Simulation summary

CaLaIrO6 [P-31c] by r²SCAN → DOS at the Fermi level (SOC included) 0.50 per eV per atom